Simulation summary

| Compound | Space group | Method | Shear modulus [GPa] | Young's modulus [GPa] |
|---|---|---|---|---|
| Ba₆OS₁₅Ti₅ | C222₁ | DFT (r2SCAN) | 27 | 69 |
| C₅Sc₄Ti₂ | C2/m | DFT (r2SCAN) | 104 | 253 |
| GaBO3 | C2/c | DFT (r2SCAN) | 35 | 88 |
| CdIn₂PdTe₄ | I-42m | r²SCAN+rVV10 | 14.4 | 39.1 |
| Ca₁₀CoCr₉O₄₀ | I-4m2 | r²SCAN+U | 30 | 80 |
| Al₂Sc₂Si₃ | R-3m | DFT (r2SCAN) | 46 | 115 |
| Ge₁₀MoNaSe₄Te₈ | P3m1 | r²SCAN+rVV10 | 25 | 61 |
| cubic perovskite SrCoO3 | Pm-3m | DFT (r2SCAN) | 78 | 201 |